Computed values

S3SbV (space group P3m1) / LDA / electronic density of states near the Fermi level (within about 0.2 eV) 0.352 states/eV per atom / spin polarisation in the vicinity of the Fermi level 89.11 % / maximum local spin moment 1.726 μ_B
alpha-W2C (space group P-3m1) / WC / electronic density of states near the Fermi level (within about 0.2 eV) 0.467 states/eV per atom / avg. Fermi velocity v_F 6.886 10⁵ m/s
B2 IrY (space group Pm-3m) / PBEsol (remark: doubtful) / electronic density of states near the Fermi level (within about 0.2 eV) 0.245 states/eV per atom / avg. Fermi velocity v_F 2.318 10⁵ m/s
AgAuInPd (space group F-43m), (111) in-plane biaxial strain of +1.5% / PBE / electronic density of states near the Fermi level (within about 0.2 eV) 0.312 states/eV per atom / avg. Fermi velocity v_F 11.87 10⁵ m/s
NTiW (space group Cm) / vdW-DF-C09 / electronic density of states near the Fermi level (within about 0.2 eV) 0.367 states/eV per atom
HfN2Nb (space group P-6m2) / LDA / electronic density of states near the Fermi level (within about 0.2 eV) 0.336 states/eV per atom / avg. Fermi velocity v_F 4.708 10⁵ m/s
tetragonal As2BaFe2, +1.6% axial strain in the [001] direction / r²SCAN+SOC / electronic density of states near the Fermi level (within about 0.2 eV) 0.615 states/eV per atom
TaVF (space group Cm), +1% biaxial strain in the (001) plane / LDA / electronic density of states near the Fermi level (within about 0.2 eV) 0.568 states/eV per atom / avg. Fermi velocity v_F 3.515 10⁵ m/s / strain-induced change in total energy 2.094 meV atom⁻¹ / average in-plane stress (tensile positive) 2.594 GPa
FeSi-type AlPt / WC / electronic density of states near the Fermi level (within about 0.2 eV) 0.169 states/eV per atom
B2FeNi (space group Amm2), (001) in-plane biaxial strain of -1.5% / TPSS / electronic density of states near the Fermi level (within about 0.2 eV) 0.311 states/eV per atom / avg. Fermi velocity v_F 4.141 10⁵ m/s / spin polarisation in the vicinity of the Fermi level 17.48 % / maximum local spin moment 1.224 μ_B
Co2ZrSi2 (space group I4/mmm), -1.5% uniaxial strain along [001] / PBEsol / electronic density of states near the Fermi level (within about 0.2 eV) 0.543 states/eV per atom / strain-induced change in total energy 2.809 meV atom⁻¹ / uniaxial stress (tension positive) -4.040 GPa
Re2S3Se, two-dimensional (2D) nanosheet, at the lattice parameters of W2S3Se / WC / electronic density of states near the Fermi level (within about 0.2 eV) 0.353 states/eV per atom
AuMgNa4 (space group I422), (110) biaxial strain, ε_∥ = +3%, ε_⊥ = 0 / PBE / electronic density of states near the Fermi level (within about 0.2 eV) 0.406 states/eV per atom / strain-induced change in total energy 6.964 meV atom⁻¹ / average in-plane stress (tensile positive) 1.188 GPa
rock-salt ScN (space group Fm-3m), -1.2% uniaxial strain along [110] / PBEsol / electronic density of states near the Fermi level (within about 0.2 eV) 0.030 states/eV per atom / strain-induced change in total energy 2.170 meV atom⁻¹ / uniaxial stress (tension positive) -4.968 GPa
BaRhAgAs2 (space group I-4m2), +1.5% biaxial strain in the (001) plane / SCAN / electronic density of states near the Fermi level (within about 0.2 eV) 0.590 states/eV per atom
B2 RuHf (space group Pm-3m) / LAK / electronic density of states near the Fermi level (within about 0.2 eV) 0.145 states/eV per atom
AlC2GeSc4 (space group P-6m2), -1.5% axial strain in the [0001] direction / r2SCAN / electronic density of states near the Fermi level (within about 0.2 eV) 0.324 states/eV per atom
IrNbPtTa5 (space group Pmm2), (100) in-plane biaxial strain of +1% / r2SCAN / electronic density of states near the Fermi level (within about 0.2 eV) 0.708 states/eV per atom / strain-induced change in total energy 5.497 meV atom⁻¹ / average in-plane stress (tensile positive) 5.111 GPa
Cd2Se2SnTe (space group P3m1), at p = 1.5 GPa / r2SCAN / electronic density of states near the Fermi level (within about 0.2 eV) 0.120 states/eV per atom
BiNbSe4 (space group Cmmm) / PW91 (remark: doubtful) / electronic density of states near the Fermi level (within about 0.2 eV) 0.274 states/eV per atom
GeHgO3 (space group R32) / PBEsol (remark: doubtful) / electronic density of states near the Fermi level (within about 0.2 eV) 0.032 states/eV per atom
CoGe2PdSi2 (space group R-3m) / PBEsol / electronic density of states near the Fermi level (within about 0.2 eV) 0.267 states/eV per atom
Ag3Sb (space group P-6m2), (0001) in-plane biaxial strain of +1% / PBEsol (remark: doubtful) / electronic density of states near the Fermi level (within about 0.2 eV) 0.356 states/eV per atom / avg. Fermi velocity v_F 9.505 10⁵ m/s
Ir, at p = 5 GPa / rSCAN / electronic density of states near the Fermi level (within about 0.2 eV) 0.877 states/eV per atom / avg. Fermi velocity v_F 8.224 10⁵ m/s